Simulation summary

We ran r2SCAN+rVV10 on Ru(10-10) [P6_3/mmc]/MgF2(110) [P4_2/mnm], fit 2 and found that its shortest interfacial contact distance is 2.11 Å and its interface dipole barrier is 0.0924 eV.